According to GGA-PBEsol, Sn₂Zn₄SiGeN₈ (space group Pm) has a mean electron mass of 0.15 electron masses.